{"compound": "CoFr₂S₂", "space_group": "Ibam", "method": "r2SCAN+rVV10", "hole mass (along c) [m_e]": 2.0, "hole mass (along b) [m_e]": 5.9, "hole mass (along a) [m_e]": 12}
{"compound": "Ag₂CdO₄Si", "space_group": "I4̄", "method": "r2SCAN", "hole mass (in the ab plane) [m_e]": 1.1, "hole mass (along c) [m_e]": 2.7}
{"compound": "Ba2Cm(BO3)2Cl", "space_group": "P21/m", "method": "r2SCAN", "hole mass (along b) [m_e]": 2.5, "hole mass (along a) [m_e]": 3.1}
{"compound": "Bi2CuInSe5", "space_group": "Cmc21", "method": "r2SCAN+rVV10", "hole mass (along a) [m_e]": 0.28, "hole mass (along c) [m_e]": 1.3}
{"compound": "C₆H₆N₂O₂", "space_group": "P2₁/c", "method": "r2SCAN+rVV10", "hole mass (at 23° from the normal to the bc plane) [m_e]": 1.4, "hole mass (at 2° from [10−1]) [m_e]": 3.5, "hole mass (along b) [m_e]": 6.7}
{"compound": "F₈Fr₂Pb", "space_group": "C2/m", "method": "r2SCAN", "hole mass (at 28° from the normal to the ab plane) [m_e]": 6.2, "hole mass (along b) [m_e]": 9.1, "hole mass (at 8° from [10−1]) [m_e]": 47}
{"compound": "Na3Ca2TcO6", "space_group": "C2/m", "method": "r2SCAN", "hole mass (at 10° from [101]) [m_e]": 4.2, "hole mass (along b) [m_e]": 4.8, "hole mass (at 9° from [10−1]) [m_e]": 12}
{"compound": "Ba₅Mn₄Nd₈O₂₁", "space_group": "I4/m", "method": "r2SCAN+U", "hole mass (in the ab plane) [m_e]": 22, "hole mass (along c) [m_e]": 13}
{"compound": "AgRbTe", "space_group": "P6₃/mmc", "method": "r2SCAN+rVV10", "hole mass (in the ab plane) [m_e]": 0.25, "hole mass (along c) [m_e]": 3.7}
{"compound": "CeClO₃Ti", "space_group": "C2/m", "method": "r2SCAN+U", "hole mass (along b) [m_e]": 28}
{"compound": "Cs₃KNp₂Se₆", "space_group": "C2/m", "method": "r2SCAN+rVV10", "hole mass (along b) [m_e]": 0.86, "hole mass (at 5° from c) [m_e]": 3.6, "hole mass (at 5° from the normal to the bc plane) [m_e]": 7.5}
{"compound": "wadeite-type O₉Rb₂Si₃Zr", "method": "r2SCAN", "hole mass (in the ab plane) [m_e]": 8.2, "hole mass (along c) [m_e]": 3.2}
{"compound": "PbCuScSe3", "space_group": "Cmcm", "method": "r2SCAN", "hole mass (along a) [m_e]": 0.31, "hole mass (along c) [m_e]": 1.1, "hole mass (along b) [m_e]": 2.8}
{"compound": "Cs₂O₅V₂", "space_group": "C2/m", "method": "r2SCAN+U", "hole mass (along b) [m_e]": 5.5, "hole mass (along a) [m_e]": 6.3}
{"compound": "O₉P₃Ru", "space_group": "P1̄", "method": "r2SCAN", "hole mass (along a) [m_e]": 4.8}
{"compound": "AgCeNaSe₃", "space_group": "P2₁/m", "method": "r2SCAN+rVV10", "hole mass (along b) [m_e]": 0.39, "hole mass (along a) [m_e]": 2.0}
{"compound": "AgI₄KMn", "space_group": "I4̄", "method": "r2SCAN+U+rVV10", "hole mass (in the ab plane) [m_e]": 4.3, "hole mass (along c) [m_e]": 3.1}
{"compound": "LiCuGa2Te4", "space_group": "I-4", "method": "r2SCAN+rVV10", "hole mass (in the ab plane) [m_e]": 0.58, "hole mass (along c) [m_e]": 0.54}
{"compound": "C17H19NO2", "space_group": "P21", "method": "r2SCAN+rVV10", "hole mass (normal to the bc plane) [m_e]": 4.6, "hole mass (along c) [m_e]": 13, "hole mass (along b) [m_e]": 15}
{"compound": "MnO₁₂P₄", "space_group": "Pbcn", "method": "r2SCAN+U", "hole mass (along a) [m_e]": 21, "hole mass (along c) [m_e]": 21}
{"compound": "AgKO₂Rb₂", "space_group": "Pnnm", "method": "r2SCAN+rVV10", "hole mass (along c) [m_e]": 10, "hole mass (along b) [m_e]": 13, "hole mass (along a) [m_e]": 15}
{"compound": "Br₈CdGe₃", "space_group": "R3̄m", "method": "r2SCAN+rVV10", "hole mass (in the ab plane) [m_e]": 2.0, "hole mass (along c) [m_e]": 2.1}
{"compound": "B₅CaF₃O₇", "space_group": "Cmc2₁", "method": "r2SCAN", "hole mass (along c) [m_e]": 1.6, "hole mass (along a) [m_e]": 6.3, "hole mass (along b) [m_e]": 11}
{"compound": "kaolinite (Al₂H₄O₉Si₂)", "method": "r2SCAN+rVV10", "hole mass (along [110]) [m_e]": 3.3, "hole mass (along [1−10]) [m_e]": 4.4}